{"compound": "the reaction MoCp(CO)2* → MoCp(CO)* + CO* on Mo(110)", "method": "harmonic transition-state theory on r2SCAN+rVV10//rev-vdW-DF2", "remark": "the same calculation in rev-vdW-DF2 missed its lab check on barriers; close to its periodic image, so may depend on the cell's size", "log10 of the backward rate constant in s⁻¹ (300 °C, per site at unit coverages)": 10.1}
{"compound": "SiHCH2CHCH2(a) → SiCH2CHCH2(a) + H(a) on NiSi(111)-Ni/Si", "method": "harmonic transition-state theory on RPBE//rev-vdW-DF2", "remark": "a pose that displaces a surface atom is lower; the saddle is mainly another motion than the bond's breaking", "log10 of the backward rate constant in s⁻¹ (300 °C, per site at unit coverages)": 4.0}
{"compound": "elementary step CH2OH* + * → CH2* + OH* on Si-terminated TaSi2(10-12)", "method": "harmonic transition-state theory on rev-vdW-DF2", "remark": "this method missed its lab check on barriers; the surface itself rearranges", "log10 of the backward rate constant in s⁻¹ (300 °C, per site at unit coverages)": -4.3}
{"compound": "reaction Ti(CH3CH(CH3)O)4* → Ti(CH3CH(CH3)O)3* + CH3CH(CH3)O* on Si-terminated C49-TiSi2(021) (axes a < c < b)", "method": "harmonic transition-state theory on RPBE//rev-vdW-DF2", "log10 of the backward rate constant in s⁻¹ (300 °C, per site at unit coverages)": 4.2, "log10 of the reaction probability per collision from the gas (300 °C)": -16.6}
{"compound": "reaction Ru(cymene)(chd)* → Ru(cyclo[C(C(CH3)2)CHCHC(CH3)CHCH])(chd)* + H* on Ru(0001)", "system": "chd: 1,3-cyclohexadiene, cymene: p-cymene", "method": "harmonic transition-state theory on r2SCAN+rVV10//rev-vdW-DF2", "remark": "the same calculation in rev-vdW-DF2 missed its lab check on barriers; a bond is so stretched that an adsorbate may be little more than its pieces", "log10 of the backward rate constant in s⁻¹ (300 °C, per site at unit coverages)": -10.7}
{"compound": "CoH(PF3)2(a) → Co(PF3)2(a) + H(a) on CoSi(100)-Co/Si", "method": "harmonic transition-state theory on optB88-vdW//rev-vdW-DF2", "remark": "the same calculation in rev-vdW-DF2 missed its lab check on barriers; a bond is so stretched that an adsorbate may be little more than its pieces", "log10 of the backward rate constant in s⁻¹ (300 °C, per site at unit coverages)": 11.2}
{"compound": "surface reaction CHC_ads → CH_ads + C_ads at the Al/Sc-terminated (111) surface of Al3Sc", "method": "harmonic transition-state theory on optB88-vdW//rev-vdW-DF2", "remark": "the same calculation in rev-vdW-DF2 missed its lab check on barriers; an adsorbed atom has sunk below the surface", "log10 of the backward rate constant in s⁻¹ (300 °C, per site at unit coverages)": 0.2}
{"compound": "AlFI2(a) → AlI2(a) + F(a) on RhAl(110)-Al/Rh", "method": "harmonic transition-state theory on RPBE//rev-vdW-DF2", "remark": "a pose with a barely broken bond is lower; only an estimate, as no saddle converged", "log10 of the backward rate constant in s⁻¹ (300 °C, per site at unit coverages)": 11.0}
{"compound": "reaction Mo(NH3)* → Mo* + NH3* on Mo/N-terminated β-Mo2N(001)", "method": "harmonic transition-state theory on optB88-vdW//rev-vdW-DF2", "remark": "the same calculation in rev-vdW-DF2 missed its lab check on barriers; the program warned about an electronic state", "log10 of the backward rate constant in s⁻¹ (300 °C, per site at unit coverages)": 7.0}
{"compound": "the reaction SiHN(CH3)2* → SiN(CH3)2* + H* on Si-terminated tetragonal MoSi2(112)", "method": "harmonic transition-state theory on optB88-vdW//rev-vdW-DF2", "remark": "the same calculation in rev-vdW-DF2 missed its lab check on barriers; a lower path, on which other bonds change too, may exist; the barrier may be too low, as DFT didn't follow the whole path", "log10 of the backward rate constant in s⁻¹ (300 °C, per site at unit coverages)": 6.6}
{"compound": "the reaction C2H6* → 2 CH3* on Cu(111)", "method": "harmonic transition-state theory on RPBE//rev-vdW-DF2", "log10 of the backward rate constant in s⁻¹ (300 °C, per site at unit coverages)": -0.6, "log10 of the reaction probability per collision from the gas (300 °C)": -30.7}
{"compound": "surface reaction AlH(CH3)2Cl_ads → AlH(CH3)Cl_ads + CH3_ads at the Al-terminated (001) surface of θ-CuAl2", "method": "harmonic transition-state theory on optB88-vdW//rev-vdW-DF2", "remark": "the same calculation in rev-vdW-DF2 missed its lab check on barriers", "log10 of the backward rate constant in s⁻¹ (300 °C, per site at unit coverages)": 6.5}
{"compound": "elementary step RuH(PF3)* + * → RuH* + PF3* on Al-terminated RuAl(100)", "method": "harmonic transition-state theory on RPBE//rev-vdW-DF2", "remark": "an adsorbate has partly split", "log10 of the backward rate constant in s⁻¹ (300 °C, per site at unit coverages)": 1.1}
{"compound": "surface reaction SiHI* → SiI* + H* on the Si-terminated IrSi(011) surface (axes b < a < c)", "method": "harmonic transition-state theory on optB88-vdW//rev-vdW-DF2", "remark": "the same calculation in rev-vdW-DF2 missed its lab check on barriers; an adsorbate has partly split; the saddle has no imaginary mode on a rigid slab", "log10 of the backward rate constant in s⁻¹ (300 °C, per site at unit coverages)": 10.0}
{"compound": "surface decomposition of Ta(CH3)3Cl2* to Ta(CH3)3Cl* + Cl* on the Al termination of Al3Ta(110)", "method": "harmonic transition-state theory on rev-vdW-DF2", "remark": "this method missed its lab check on barriers", "log10 of the backward rate constant in s⁻¹ (300 °C, per site at unit coverages)": -3.5, "log10 of the reaction probability per collision from the gas (300 °C)": -2.4}
{"compound": "reaction step from Zn(C2H5)* and RhF6* to Zn(C2H5)F* and RhF5* on the Rh(111) facet", "method": "harmonic transition-state theory on optB88-vdW//rev-vdW-DF2", "remark": "the same calculation in rev-vdW-DF2 missed its lab check on barriers; the saddle is only one stage's, and another may be higher; a lower minimum than the products' lies just after the saddle; DFT didn't follow the whole path", "log10 of the backward rate constant in s⁻¹ (300 °C, per site at unit coverages)": 1.4}
{"compound": "surface decomposition of Nb(CH3)3Cl2* to Nb(CH2)(CH3)2Cl2* + H* on the Si termination of NbSi2(10-12)", "method": "harmonic transition-state theory on r2SCAN+rVV10//rev-vdW-DF2", "remark": "the same calculation in rev-vdW-DF2 missed its lab check on barriers; a bond is so stretched that an adsorbate may be little more than its pieces; the barrier may be too low, as DFT didn't follow the whole path", "log10 of the backward rate constant in s⁻¹ (300 °C, per site at unit coverages)": -0.8}
{"compound": "the reaction SiCH2CHCH2* → CH2CHCH2* + Si* on Ni-terminated δ-Ni2Si(100) (axes b < a < c)", "method": "harmonic transition-state theory on RPBE//rev-vdW-DF2", "remark": "the surface itself rearranges", "log10 of the backward rate constant in s⁻¹ (300 °C, per site at unit coverages)": 3.8}
{"compound": "surface reaction H2O(ads) + I(ads) → HI(ads) + OH(ads) on γ-TiAl(110), Al-terminated", "method": "harmonic transition-state theory on optB88-vdW//rev-vdW-DF2", "remark": "the same calculation in rev-vdW-DF2 missed its lab check on barriers", "log10 of the backward rate constant in s⁻¹ (300 °C, per site at unit coverages)": 10.8}
{"compound": "SiHF3_ads → SiF3_ads + H_ads step on the Ru/Si-terminated surface of CsCl-type RuSi(110)", "method": "harmonic transition-state theory on rev-vdW-DF2", "remark": "this method missed its lab check on barriers; the path may rise further; it probably has a faster way to split; only an estimate, as no saddle converged", "log10 of the backward rate constant in s⁻¹ (300 °C, per site at unit coverages)": 3.8, "log10 of the reaction probability per collision from the gas (300 °C)": -1.9}
{"compound": "the reaction CH4* → CH3* + H* on Al/Ni-terminated NiAl(110) precovered with 12.8 Al per nm²", "system": "0.94 nm² cell", "method": "harmonic transition-state theory on r2SCAN+rVV10//rev-vdW-DF2", "remark": "the same calculation in rev-vdW-DF2 missed its lab check on clean surfaces' barriers; the surface itself rearranges", "log10 of the backward rate constant in s⁻¹ (300 °C, per site at unit coverages)": 0.7}
{"compound": "transfer of one Si atom from adsorbed SiC(CH3)(NCH3)2 to the Ir(111) surface to leave adsorbed Me-amd", "system": "Me-amd: N,N'-dimethylacetamidinate", "method": "harmonic transition-state theory on r2SCAN+rVV10//rev-vdW-DF2", "remark": "the same calculation in rev-vdW-DF2 missed its lab check on barriers; no saddle was found on the path", "log10 of the backward rate constant in s⁻¹ (300 °C, per site at unit coverages)": -13.1}
{"compound": "SiH2N(CH3)2* → SiHN(CH3)2* + H* on the Si-terminated tetragonal WSi2(112) surface", "method": "harmonic transition-state theory on optB88-vdW//rev-vdW-DF2", "remark": "the same calculation in rev-vdW-DF2 missed its lab check on barriers; the surface itself rearranges", "log10 of the backward rate constant in s⁻¹ (300 °C, per site at unit coverages)": 8.3}
{"compound": "the reaction SiH3CH3* → CH3* + SiH3* on Si-terminated PtSi(011) (axes b < a < c)", "method": "harmonic transition-state theory on RPBE//rev-vdW-DF2", "log10 of the backward rate constant in s⁻¹ (300 °C, per site at unit coverages)": -13.0, "log10 of the reaction probability per collision from the gas (300 °C)": -18.3}